DFT results

crystal, case, functional, remark, quadrupole coupling eQVzz/h of ⁶⁹Ga [MHz], net spin on the atom (in its Voronoi cell) [electrons]
GaN, "nearest-neighbor Cd_Ga–Fe_Ga pair, charge 0, spin 2, about C1 symmetry, nucleus: Ga with 4 N at 1.93 to 1.97 Å, 3.19 Å from the atom with the most spin", r²SCAN on HSE06 geometries, -, 10.3, 0.012
β-Ga₂O₃, "nearest-neighbor C_O–S_O pair, charge +1, spin 1/2, on the O site with 3 Ga at a mean 1.91 Å and the O site with 3 Ga at a mean 1.91 Å, about C1 symmetry, nucleus: Ga with 5 O at 1.92 to 2.02 Å, 2.64 Å from the atom with the most spin", PBEsol on HSE06 geometries, this charge is never the stable one, 30.8, 0.030